Cu2MnZr8P12O48 [P-1] by r²SCAN+U => electric field gradient Vzz at Cu -7.88 ×10²¹ V/m², EFG asymmetry (Cu) 0.45, absolute value of the nuclear quadrupole coupling constant of copper 41.9 MHz, maximum copper nuclear quadrupole resonance (NQR) frequency 21.6 MHz, electric field gradient Vzz at Mn -3.39 ×10²¹ V/m², EFG asymmetry (Mn) 0.08
AmLiFr2Br6 [Fm-3m] by r²SCAN+rVV10 => magnitude of the spin contribution to the americium magnetic moment in the presence of SOC 5.64 μB, total spin moment M_spin with spin–orbit coupling (SOC) 5.84 μB per formula unit
PdSrSb [I4_1md] by r²SCAN+rVV10 => heat of formation -1.00 eV atom⁻¹
Mn2TeSe2 [Immm] by r2SCAN meta-GGA => magnetisation μ0M 0.79 T, spin polarization at the Fermi level 100 %
Ga2La3Si [Pnma] by r2SCAN meta-GGA => net spin moment 0.18 μB/atom
Zr3HfN [Cm] by r2SCAN meta-GGA => unscreened plasma frequency 1.43 eV, √⟨v_F²⟩ 2.11 ×10⁵ m/s, λ × ρ0 56.7 ×10⁻¹⁶ Ω m², lowest free-carrier plasma energy 1.13 eV, largest principal value of ωp 1.83 eV, electrical resistivity times electron mean free path (ρ·λ) for transport along the best axis 37.3 ×10⁻¹⁶ Ω m²
Bi2SnSc6Te3 [C2/m] by r²SCAN+rVV10 => bare conduction-electron plasma energy Ep 3.54 eV, lowest-energy plasmon 15.87 eV, fraction of incident sunlight absorbed by an opaque specimen 58 %, visible light transmittance of a 10 nm film 35 %, hyperbolic bandwidth 0.00 eV, mean imaginary dielectric constant ε₂ due to interband transitions at wavelengths of 800 to 2500 nm 8.7
C7H12Cl6N6O6 [C2] by r²SCAN+rVV10 => heat of formation -0.58 eV atom⁻¹